Computed values

Pd6Ge2As (P-62m), (10-10) surface, 11.9 Å film by DFT (PBEsol) => work function 4.79 eV
ZnSnSbBi (R3m) by r2SCAN meta-GGA => density of states within about 0.2 eV of the Fermi level 0.161 states/eV per atom, mean Fermi velocity 5.518 10⁵ m/s